DFT results

## 4H-SiC, B(C)-B(Si) complex, 4H polytype, charge -1, spin 1/2, on the hexagonal site of Si and the quasi-cubic site of C, about Cs symmetry, nucleus: B with 3 Si at 1.93 to 1.94 Å and 1 B at 2.05 Å, part of the defect and with the most spin
HSE06 hybrid DFT results
nuclear quadrupole coupling constant of ¹¹B: 2.45 MHz
EFG asymmetry parameter η: 0.03
local spin population from Voronoi analysis: 0.371 electrons
spin-up minus spin-down s occupation in the atom's PAW sphere: 0.019 electrons
N_p↑ − N_p↓ in the atom's PAW sphere: 0.198 electrons

## zinc blende BN, V(B) defect, charge 0, spin 3/2, about Td symmetry, nucleus: B with 4 N at 1.56 Å, 3.85 Å from the atom with the most spin, mean of 12 alike
HSE06 hybrid DFT results
nuclear quadrupole coupling constant of ¹¹B: -0.03 MHz
local spin population from Voronoi analysis: 0.004 electrons
N_p↑ − N_p↓ in the atom's PAW sphere: 0.002 electrons

## Si2N2O [Cmc21], B(Si)-V(N) complex, charge -1, spin 1/2, about C1 symmetry, nucleus: B with 1 O at 1.42 Å and 2 N at 1.50 to 1.54 Å, part of the defect and with the most spin
r2SCAN on HSE06 geometries results
remark: this charge is never the stable one
nuclear quadrupole coupling constant of ¹¹B: 1.72 MHz
local spin population from Voronoi analysis: 0.290 electrons

## zinc blende Si0.5Ge0.5 [F-43m], B(i) defect, an ordered alloy, charge 0, spin 1/2, about Cs symmetry, nucleus: B with 2 Si at 1.95 to 1.96 Å and 1 Ge at 1.98 Å, part of the defect, 1.98 Å from the atom with the most spin
PBEsol on HSE06 geometries results
remark: this charge is never the stable one
nuclear quadrupole coupling constant of ¹¹B: 4.05 MHz
local spin population from Voronoi analysis: 0.015 electrons

## monoclinic HfO2, B(i) defect, charge +2, spin 1/2, about C1 symmetry, nucleus: B with 3 O at 1.44 to 1.48 Å and 3 Hf at 2.60 to 2.71 Å, part of the defect and with the most spin
r2SCAN on HSE06 geometries results
remark: this charge is never the stable one; the sign means little, as η is near 1
nuclear quadrupole coupling constant of ¹¹B: -0.29 MHz

## α-quartz SiO2 [P3221], B(Si)-N(O) complex, charge 0, spin 1, about C1 symmetry, nucleus: B with 3 O at 1.42 to 1.43 Å and 1 N at 1.63 Å, part of the defect, 1.63 Å from the atom with the most spin
HSE06 hybrid DFT results
remark: the ground state is unsure; HSE06, which gave the structure, may spread the hole too far
nuclear quadrupole coupling constant of ¹¹B: 1.40 MHz
EFG asymmetry parameter η: 0.07
local spin population from Voronoi analysis: -0.016 electrons
spin-up minus spin-down s occupation in the atom's PAW sphere: -0.006 electrons
N_p↑ − N_p↓ in the atom's PAW sphere: -0.020 electrons

## diamond cubic Si [Fd-3m], B(Si)-In(Si) complex, charge -1, spin 1/2, about C3v symmetry, nucleus: B with 3 Si at 2.04 Å and 1 In at 2.46 Å, part of the defect and with the most spin
HSE06 hybrid DFT results
nuclear quadrupole coupling constant of ¹¹B: 1.60 MHz
EFG asymmetry parameter η: 0.00
local spin population from Voronoi analysis: 0.311 electrons
spin-up minus spin-down s occupation in the atom's PAW sphere: 0.011 electrons
N_p↑ − N_p↓ in the atom's PAW sphere: 0.142 electrons

## wurtzite AlN [P63mc], B on Al's site next to a vacancy of Al, charge 0, spin 3/2, about C1 symmetry, nucleus: B with 4 N at 1.59 to 1.67 Å, part of the defect, 1.59 Å from the atom with the most spin
r2SCAN on HSE06 geometries results
nuclear quadrupole coupling constant of ¹¹B: -0.37 MHz
local spin population from Voronoi analysis: -0.015 electrons

## wurtzite GaN [P63mc], B(Ga)-N(i) complex, charge +1, spin 1, about Cs symmetry, nucleus: B with 4 N at 1.60 to 1.65 Å, part of the defect, 1.61 Å from the atom with the most spin
HSE06 hybrid DFT results
nuclear quadrupole coupling constant of ¹¹B: 1.04 MHz
EFG asymmetry parameter η: 0.52
local spin population from Voronoi analysis: 0.055 electrons
spin-up minus spin-down s occupation in the atom's PAW sphere: 0.008 electrons
N_p↑ − N_p↓ in the atom's PAW sphere: 0.035 electrons